Crystal & System & Functional & Remark & Result \\
\hline
a-HfO₂ with an OH site density of 6.7 sites/nm² & reaction O-[C3H9Si]* + LaCp3 → O-La(C5H5)2* + [C3H9Si]C5H5 (LaCp3 = tris(cyclopentadienyl)lanthanum) at a full inhibitor layer of (dimethylamino)trimethylsilane (bound by SiMe3(NMe2) + H* → SiC3H9* + C2H7N; 2.5 per nm²), less one molecule per cell,, surface cell area 1.19 nm², p = 10 Pa & transition-state theory on ωB97M-V//r2SCAN+rVV10 & not checked against measurements; a spectator ligand has slipped on or left its metal; one patch of a glass that a learned potential made; with estimated vibrations & log10 of the net rate per site in s⁻¹ at 150 °C, for this reaction in the absence of competing ones -18.6; log10 of the net rate per site in s⁻¹ at 250 °C, for this reaction in the absence of competing ones -13.9; log10 of the net rate per site in s⁻¹ at 350 °C, for this reaction in the absence of competing ones -12.1 \\
clean (110) facet of W & reaction [C6H6N]* + HfCp2Cl2 → Cl* + [C6H6N]Hf(C5H5)2Cl* (HfCp2Cl2 = dichlorobis(cyclopentadienyl)hafnium) at a full inhibitor layer of aniline (bound by aniline → C6H6N* + ½ H2; 2.7 per nm²), simulation cell cross-section 1.48 nm² & r2SCAN+rVV10 & an unconfirmed saddle & q_Bader of the reacting W atom at the transition state 0.05 e; q_Bader of the reacting N atom at the transition state -1.22 e; q_Bader of the reacting Hf atom at the transition state 2.24 e; q_Bader of the reacting Cl atom at the transition state -0.70 e \\
clean (111) facet of Cu & reaction Al(iBu)3 → Al(iBu)2* + iBu* (Al(iBu)3 = triisobutylaluminium) at a full inhibitor layer of aniline (bound by aniline → C6H6N* + ½ H2; 5.4 per nm²), less one molecule per cell,, surface cell area 1.48 nm², p = 10 Pa & transition-state theory on r2SCAN+rVV10 & not checked against measurements; a surface atom is drawn up, over an unknown barrier; from a constrained structure, not a true saddle; the final products' energy is unknown; with estimated vibrations & log10 of the net rate per site in s⁻¹ at 150 °C, for this reaction in the absence of competing ones -24.6; log10 of the net rate per site in s⁻¹ at 250 °C, for this reaction in the absence of competing ones -20.3; log10 of the net rate per site in s⁻¹ at 350 °C, for this reaction in the absence of competing ones -17.4 \\
amorphous SiO2 with 4.1 OH per nm² & reaction O-H* + Mo(MeCp)(CO)2(NO) → O-Mo(CO)2(NO)* + MeCpH (Mo(MeCp)(CO)2(NO) = dicarbonyl(methylcyclopentadienyl)(nitrosyl)molybdenum) at a full inhibitor layer of bis(dimethylamino)dimethylsilane (bound by SiMe2(NMe2)2 + H* → SiC4H12N* + C2H7N; 2.1 per nm²), 1.45 nm² cell, gas at 10 Pa & transition-state theory on ωB97M-V//r2SCAN+rVV10 & not checked against measurements; from a constrained structure, not a true saddle; one patch of a glass that a learned potential made; the slab has a lower form; with estimated vibrations & log10 of the net rate per site in s⁻¹ at 150 °C, for this reaction in the absence of competing ones -13.2; log10 of the net rate per site in s⁻¹ at 250 °C, for this reaction in the absence of competing ones -10.9; log10 of the net rate per site in s⁻¹ at 350 °C, for this reaction in the absence of competing ones -9.3 \\
clean (0001) facet of Ru & reaction [C12H28NSi]* + HfCl4 → Cl* + [C12H28NSi]HfCl3* at a full inhibitor layer of (dimethylamino)dimethyl(octyl)silane (bound by SiMe2(nOct)(NMe2) → SiC12H28N* + ½ H2; 1.9 per nm²), simulation cell cross-section 1.57 nm² & r2SCAN+rVV10 & an unconfirmed saddle & q_Bader of the reacting Ru atom at the transition state 0.04 e; q_Bader of the reacting N atom at the transition state -1.44 e; q_Bader of the reacting Hf atom at the transition state 2.38 e; q_Bader of the reacting Cl atom at the transition state -0.60 e \\
clean TiN(100) & reaction MoO2Cl2 → MoO2Cl* + Cl* at a full inhibitor layer of butanoic acid (bound by nPrCOOH → C4H7O2* + ½ H2; 5.6 per nm²), surface cell area 1.78 nm², p = 10 Pa & transition-state theory on rev-vdW-DF2//r2SCAN+rVV10 & not checked against measurements; from a constrained structure, not a true saddle; its electronic state is in doubt; the adsorbed precursor is ionized, so this holds only at about one per cell; the final products' energy is unknown; with estimated vibrations & log10 of the net rate per site in s⁻¹ at 250 °C, for this reaction in the absence of competing ones -29.5; log10 of the net rate per site in s⁻¹ at 400 °C, for this reaction in the absence of competing ones -23.4; log10 of the net rate per site in s⁻¹ at 550 °C, for this reaction in the absence of competing ones -19.5 \\